Simulation summary

compound	case	functional	remark	result
amorphous Ga-Zn oxide (Ga:Zn = 2:1)	O atom (bonded to 3 Ga; 2.47 Å from the defect) at an O vacancy with one H 2.0 Å away (charge -1; as H on metal; the missing O was bonded to 2 Ga and 2 Zn; the metals nearest to the vacant site are Ga at 1.5 Å, Zn at 1.6 Å, Ga at 2.0 Å, Zn at 2.7 Å and Zn at 2.8 Å)	LAK on r²SCAN geometries	such values missed their lab check; a learned potential made the glass; metals trap two of the electrons	C_Q(¹⁷O) 4.76 MHz
amorphous indium gallium zinc oxide with an atomic ratio of In:Ga:Zn = 2:1:3	O atom (bonded to 1 In and 2 Zn; 3.13 Å from the defect) at interstitial H (charge +1; as a hydroxyl; nearest metals In at 2.5 Å, Zn at 2.6 Å, In at 2.6 Å, Zn at 2.7 Å and Zn at 2.8 Å)	r²SCAN	such values missed their lab check; a learned potential made the glass	C_Q(¹⁷O) 3.98 MHz; asymmetry parameter η of the electric field gradient tensor 0.19
a-InGaO (In:Ga = 1:2)	O atom (bonded to 2 In and 1 Ga; 3.77 Å from the defect) at an O vacancy (charge +2; the missing O was bonded to 2 Ga; nearest metals Ga at 2.2 Å, Ga at 2.7 Å, Ga at 2.9 Å, In at 3.4 Å and In at 3.5 Å)	LAK on r²SCAN geometries	such values missed their lab check; a learned potential made the glass	C_Q(¹⁷O) 4.86 MHz
amorphous indium gallium zinc oxide with an atomic ratio of In:Ga:Zn = 3:2:1	O atom (bonded to 3 In at 2.08 to 2.15 Å), defect-free, melt-quenched sample 6	r²SCAN with semicore states	such values missed their lab check; a learned potential made the glass	C_Q(¹⁷O) 5.03 MHz